{"compound": "Ti6PtGe2", "space_group": "P-62m, #189", "method": "LDA", "remark": "doubtful: it includes the strain energy of another functional's geometry", "enthalpy of formation [eV/atom]": -0.7}
{"compound": "PdPtSi2", "space_group": "Pmn21, #31", "method": "r²SCAN", "enthalpy of formation [eV/atom]": -0.6}